crystal  case  method  remark  E_LUMO − E_vac for the upper half of the slab [eV]
initially bare AlN(10-10) after substitution of 4.3 N per nm², each by 3 F  0.93 nm² cell  r2SCAN+rVV10  a rebuilt layer, which a real surface needn't reach  -3.51